We ran SCAN on WMo3C4 (space group P6_3/mmc) (+2.4% biaxial strain in the (0001) plane) and found that its DOS within ~0.4 eV of EF is 0.371 states/eV per atom.

When TaZrGe2O8 (space group Pmm2) is calculated with DFT-LDA (remark: doubtful), the DOS within ~0.4 eV of EF is 0.170 states/eV per atom.

We ran MS2 on HfMoN2 (space group P-6) and found that its DOS within ~0.4 eV of EF is 0.171 states/eV per atom.

We ran DFT (PBEsol) on HfZr3Nb2N6 (space group P3m1) (-0.5% biaxial strain in the (0001) plane) and found that its DOS within ~0.4 eV of EF is 0.373 states/eV per atom and its average in-plane stress (tensile positive) is -2.437 GPa.

When Mo3SnTe8 (space group P-6m2) is calculated with DFT-LDA, the DOS within ~0.4 eV of EF is 0.230 states/eV per atom.

We ran DFT (PBEsol) on vaesite (nickel disulphide) (+2% biaxial strain in the (001) plane) and found that its DOS within ~0.4 eV of EF is 0.700 states/eV per atom, its strain-induced change in total energy is 5.897 meV per atom and its average in-plane stress (tensile positive) is 3.416 GPa.

When Ga2InB3As6 (space group P3m1) is calculated with DFT-LDA, the DOS within ~0.4 eV of EF is 0.371 states/eV per atom.

When Ta2NbP3 (space group Pmc2_1) is calculated with r2SCAN meta-GGA, the DOS within ~0.4 eV of EF is 0.419 states/eV per atom.

When W2MoVS8 (space group Pmm2) (+2% uniaxial strain along [001]) is calculated with DFT-LDA, the DOS within ~0.4 eV of EF is 0.241 states/eV per atom.

When PtNi4 (space group C2/m) (no spin) is calculated with DFT (PBEsol) (remark: doubtful), the DOS within ~0.4 eV of EF is 1.976 states/eV per atom.

When HfZrN2 (space group Fdd2) is calculated with LAK, the DOS within ~0.4 eV of EF is 0.235 states/eV per atom.

When Si3C2Ge (space group P3m1) (at 3 GPa) is calculated with rev-vdW-DF2, the DOS within ~0.4 eV of EF is 0.215 states/eV per atom.